Within HSE06, a (010)-oriented monoclinic TbHO2 surface (slab thickness = 7.3 Å) is found to have a calculated bandgap of 3.49 eV.
The (101) face of anatase (titanium(IV) oxide) (slab thickness = 3.5 Å) was studied in PBEsol, where its calculated bandgap equals 3.10 eV. As measured, bulk TiO2 (anatase, I41/amd) has a band gap of 3.2 eV (bulk).
Cd3MgGe2 [Pn-3m, #224] was studied in HSE06, where its calculated bandgap equals 0.00 eV.
a (010)-oriented NiGeP3 surface [Cc, #9] (slab thickness = 5.3 Å) was studied in r2SCAN, where its calculated bandgap equals 0.00 eV.
a (11-20)-oriented Ni3Ba surface [R-3m, #166] (slab thickness = 8.1 Å) was studied in HSE06, where its calculated bandgap equals 0.00 eV.
Within r2SCAN, Zr6IrTe2 [P-62m] is found to have a calculated bandgap of 0.00 eV.
Within HSE06, the (11-20) surface of YHfPt4Ga2 [P-6m2] (6.4 Å film) is found to have a calculated bandgap of 0.00 eV.
a (100)-oriented Pt2GeSn surface [Pmmn, #59] (slab thickness = 11.9 Å) was studied in optB88-vdW, where its calculated bandgap equals 0.00 eV.